Computed values

Al8As3PSb4 [I-4m2] | r2SCAN+D3(BJ) | mean atomic volume 25.4 Å3/atom
GeSb2Se2Te2 (10-11) surface [R-3m], thickness t = 10.6 Å | r²SCAN | nearest-neighbor distance averaged over all atoms 2.711 Å | vertical distance between the film's topmost and bottommost nuclei 11.40 Å | shortest interatomic distance 2.496 Å
ordered Zr0.5Ti0.5N (11-20) surface [P-6m2], thickness t = 6.1 Å | vdW-DF-cx | average DOS within approximately ±0.2 eV of the Fermi level 0.558 states/eV per atom
Sn6CuAu5 [R-3] | r²SCAN | unit-cell edge length a 7.509 Å | lattice constant c 16.44 Å | density 10.93 g/cm³ | nearest-neighbor distance averaged over all atoms 2.751 Å | mean separation ⟨d⟩ between gold and its 8 closest neighbors 2.839 Å
AlBNP [P3m1], substitutional gallium on the aluminum site, 1 out of 9 | PBE+D3(BJ) | unit-cell edge length a 3.166 Å | lattice constant c 6.488 Å | mean distance between the dopant and its 3 nearest neighbours 1.871 Å | relative change in volume per atom 0.588 %
indium gallium zinc oxide (InGaZnO4) [R3m] | LDA | calculated E_g 1.31 eV; vs lab value: InGaZnO4 (R-3m): band gap = 3.5 eV (single crystal)
rutile-type iridium dioxide, neutral vacancy on the oxygen sublattice, O-rich limit, 24-atom supercell | optB88-vdW | formation energy 3.95 eV
CuPt-type In0.5Ga0.5P (11-20) surface, thickness t = 4.1 Å | PW91 | E_vac − E_CBM 3.47 eV
Zr2Mo2S7Br [Pm], close pair | revPBE (remark: doubtful) | average DOS within approximately ±0.4 eV of the Fermi level 0.326 states/eV per atom
Al2Ga2InAs5 [R3m] | GGA-PBEsol | unit-cell edge length a 4.067 Å | lattice constant c 49.93 Å | density 4.756 g/cm³ | nearest-neighbor distance averaged over all atoms 2.468 Å | shortest interatomic distance 2.443 Å
cubic barium difluoride [Fm-3m] | GGA-PBEsol | low-frequency dielectric constant 8.3; vs lab value: static permittivity = 7.01 (fluorite, 80 K)
ordered Ga0.5Al0.5P (11-20) surface [P3m1], thickness t = 7.8 Å | revPBE+D3(BJ) | E_vac − E_CBM 3.80 eV
Si2CGe [Pmn21] | GGA-PBE (remark: doubtful) | average DOS within approximately ±0.4 eV of the Fermi level 0.113 states/eV per atom
Nb8C5N [Cmmm] | LDA | mean separation ⟨d⟩ between carbon and its 6 closest neighbors 2.191 Å
CaBeTiPb2 [P4/nmm], (100) surface, 9.0 Å film | GGA-PBE | average DOS within approximately ±0.2 eV of the Fermi level 0.428 states/eV per atom | largest local magnetic moment (spin contribution) 0.000 μB
HfO2 [Pca21], (100) surface, 5.3 Å film | MACE-MPA-0 (machine-learned potential) | specific surface energy 0.94 J/m^2
Nb4CN [P2_1/m] | PET-OMat-S (machine-learned potential) | E_form -0.66 eV per atom
M'-yttrium orthotantalate (010) surface [P2/c], thickness t = 5.5 Å | SevenNet-0 (machine-learned potential) | specific surface energy 0.57 J/m^2
ordered In0.75Ga0.25Se [Cm], substitutional cadmium on the gallium site, +1% biaxial strain in the (10-10) plane, 1/4 doping | PBE+D3(BJ) | unit-cell edge length a 6.909 Å | lattice constant b 4.005 Å | lattice constant c 16.64 Å | mean distance between the dopant and its 4 nearest neighbours 2.681 Å | relative change in volume per atom 0.980 %
Ti3C2Ge MAX phase, substitutional zirconium on the titanium site (3-fold site), 5.56% Zr doping | r²SCAN | average DOS within approximately ±0.4 eV of the Fermi level 0.299 states/eV per atom
ordered Hf0.5Ti0.5Si2 [P2_1/m] | GGA-PBEsol | unit-cell edge length a 7.166 Å | lattice constant b 3.596 Å | lattice constant c 7.182 Å
Ti2CN [P4/mmm], Nb substituting for Ti (next to 4 C and 2 N), 1 in 16 | GGA-PBE | average DOS within approximately ±0.4 eV of the Fermi level 0.324 states/eV per atom
PdBaF4 [I4/mcm], neutral vacancy on the barium sublattice, 24-atom supercell | PW91 | total spin moment per cell 2 μB | largest local magnetic moment (spin contribution) 0.422 μB
CuSe2 [Pnnm], (001) surface, 9.5 Å film | GGA-PBEsol | calculated E_g 0.00 eV; vs lab value: bulk CuSe2 (phase not stated): band gap = 0 eV (a metal, no gap)
α-SnS [Pnma], Ga substituting for Sn, 12.5% Ga | rev-vdW-DF2 (remark: doubtful) | total spin moment per cell 0.334 μB | largest local magnetic moment (spin contribution) 0.091 μB
WN [P63mc], neutral W vacancy, 36-atom cell | r²SCAN | average DOS within approximately ±0.4 eV of the Fermi level 0.556 states/eV per atom
TaSiCSn [Pmm2], neutral Si-on-C antisite, 32-atom cell, from the pure elements | PET-OMAD-S (machine-learned potential) | formation energy -4.09 eV
TiZrHfN3 [P3m1], substitutional molybdenum on the hafnium site, 1 out of 4 | GGA-PBEsol | substitution energy 2.95 eV
zinc-blende BP [F-43m], (110) surface, 6.4 Å film | PBE+D3(BJ) | IP 5.82 eV
ordered In0.5Al0.5Sb (11-20) surface [P3m1], thickness t = 6.7 Å | GGA-PBEsol | IP 4.97 eV
LaSi2TaO8 [I-4m2] | GGA-PBEsol | E_form -2.87 eV per atom
ordered Si0.5Ge0.5 [Pmma], neutral silicon antisite on the germanium site, Ge-rich limit, 32-atom supercell | GGA-PBE | formation energy -0.05 eV